[DFT-PBEsol] NbRe (Cmmm, #65): shear modulus = 126 GPa, Young's modulus = 330 GPa
[DFT-r2SCAN] W2NiB2 (Immm): shear modulus = 210 GPa, Young's modulus = 524 GPa
[DFT-r2SCAN] VAu5 (C2/m): shear modulus = 33 GPa, Young's modulus = 91 GPa
[r²SCAN+U] Mg24HgZn4Ni3O32 (I4/mmm, #139): shear modulus = 114 GPa, Young's modulus = 281 GPa
[DFT-r2SCAN] PbGa2O4 (Ama2, #40): shear modulus = 34 GPa, Young's modulus = 87 GPa
[DFT-r2SCAN] VCr2C (Cmcm, #63): shear modulus = 158 GPa, Young's modulus = 403 GPa
[r²SCAN+rVV10] Y4In2O (P2_1/m, #11): shear modulus = 30 GPa, Young's modulus = 77 GPa
[DFT-r2SCAN] Dy5S4 (R-3m, #166): shear modulus = 39 GPa, Young's modulus = 103 GPa
[DFT-r2SCAN] ZrMnAl (Amm2, #38): shear modulus = 83 GPa, Young's modulus = 194 GPa
[r²SCAN+rVV10] Sc8CN3 (R-3m, #166): shear modulus = 62 GPa, Young's modulus = 155 GPa
[r²SCAN+rVV10] Ag2CdSiS4 (I-42m): shear modulus = 15 GPa, Young's modulus = 43 GPa
[DFT-r2SCAN] C15 CaPd2 (Fd-3m, #227): shear modulus = 40 GPa, Young's modulus = 106 GPa
[DFT-r2SCAN] Li5YS4 (P2/m, #10): shear modulus = 32 GPa, Young's modulus = 79 GPa
[DFT-r2SCAN] CdSiP2 (I-42d, #122): shear modulus = 43 GPa, Young's modulus = 109 GPa
[DFT-r2SCAN] Pt4Cu3Sb (I4/mmm, #139): shear modulus = 59 GPa, Young's modulus = 162 GPa
[DFT-r2SCAN] Sr2Mg3Al (P6_3/mmc, #194): shear modulus = 21 GPa, Young's modulus = 52 GPa
[DFT-r2SCAN] GdSb2O4I (P4/mmm, #123): shear modulus = 42 GPa, Young's modulus = 105 GPa
[DFT-r2SCAN] Lu8Y7TiO18(O2)7 (P1): shear modulus = 61 GPa, Young's modulus = 163 GPa
[DFT-r2SCAN] LaBN2 (P-1): shear modulus = 60 GPa, Young's modulus = 156 GPa
[r²SCAN+rVV10] Hg3Se2S (Imm2, #44): shear modulus = 13 GPa, Young's modulus = 35 GPa
[DFT-r2SCAN] CsCl-type CoBe: shear modulus = 119 GPa, Young's modulus = 299 GPa
[DFT-PBEsol] Ru5Rh4 (I4/mmm): shear modulus = 205 GPa, Young's modulus = 508 GPa
[r²SCAN+rVV10] NaSn3As3 (Pmc2_1, #26): shear modulus = 15 GPa, Young's modulus = 38 GPa
[DFT-r2SCAN] SrAl2O4 (P63): shear modulus = 46 GPa, Young's modulus = 118 GPa
[r²SCAN+rVV10] BaPb3O4 (P-3m1, #164): shear modulus = 11 GPa, Young's modulus = 30 GPa
[r²SCAN+D4] La2TeI2 (R-3m): shear modulus = 8 GPa, Young's modulus = 22 GPa
[DFT-r2SCAN] Eu3SnO (Pm-3m, #221): shear modulus = 41 GPa, Young's modulus = 98 GPa
[DFT-r2SCAN] Zr15NiSi16 (Cm, #8): shear modulus = 82 GPa, Young's modulus = 207 GPa
[r²SCAN+rVV10] Sc2Zr (C2/m, #12): shear modulus = 42 GPa, Young's modulus = 105 GPa
[r²SCAN+rVV10] AgCdZnGaS4 (I-4, #82): shear modulus = 22 GPa, Young's modulus = 60 GPa
[DFT-r2SCAN] TmNi2P2 (I4/mmm): shear modulus = 92 GPa, Young's modulus = 232 GPa
[DFT-r2SCAN] Fe3Co2 (R-3m, #166): shear modulus = 108 GPa, Young's modulus = 272 GPa